Calculated properties

* H interstitial defect in amorphous SnO₂: HISS (remark: a learned potential made the glass; not checked against measurements) between-sample standard deviation of the +1/-1 thermodynamic transition level, with each charge state at its energetically most favorable site and the -1 state restricted to the hydride 0.13 eV
* interstitial H in amorphous In2O3 (in cells of 150 atoms): r2SCAN (remark: a learned potential made the glass; not checked against measurements; the RPA puts such levels lower in energy) between-sample standard deviation of the +1/-1 thermodynamic transition level, with each charge state at its energetically most favorable site and the -1 state restricted to the hydride 0.07 eV
* H interstitial in amorphous In-Sn-Zn-O (In:Sn:Zn = 3:1:2): HSE06 (relaxed in HSE06) (remark: a learned potential made the glass; not checked against measurements; the RPA puts such levels lower in energy; some of its traps are shallow in r2SCAN, and may ionise in a larger cell) σ[ε(+1/-1)] over samples, each charge at its lowest-energy site 0.13 eV
* H_i defect in amorphous In-Si oxide, cation ratio In:Si = 5:1: HSE06 (remark: a learned potential made the glass; not checked against measurements; the RPA puts such levels lower in energy; some of its traps are shallow in r2SCAN, and may ionise in a larger cell) σ[ε(+1/-1)] over samples, each charge at its lowest-energy site 0.10 eV